We ran r²SCAN on orthorhombic Sr2ScSn2 [Cmmm] and found that its volume is 32.7 Å³/atom.

When ScZrTe4 [P2/m] is calculated with GGA-PBE, the volume is 31.4 Å³/atom.

When Be3Ga7AlI16 [P1] is calculated with r2SCAN+rVV10, the ΔE_f is -0.47 eV per atom.

When Cs2CaH4 [I4/mmm] is calculated with r2SCAN+rVV10, the theoretical density is 3.24 g/cm3, the energy relative to competing phases is -3 meV per atom and the E_coh is 2.35 eV per atom.